We ran HSE06 on an As atom (bonded to 1 H at 1.51 Å, 1 As at 2.45 Å and 2 Ga at 2.52 to 2.55 Å; 1.6 Å into the GaAs from the interface) in a stack of Al₂O₃/As-terminated GaAs(001) (remark: one small model of the interface) and found that its q_As (IAO, ground state) is 0.18 e.
When an As atom (bonded to 2 Ga at 2.45 to 2.49 Å and 2 In at 2.63 to 2.64 Å; 2.9 Å into the In0.5Ga0.5As from the interface) in a stack of Al2O3 on In0.5Ga0.5As(110) is calculated with HSE06 (remark: one small model of the interface; the alloy is an ordered stand-in), the q_As (IAO, ground state) is -0.19 e.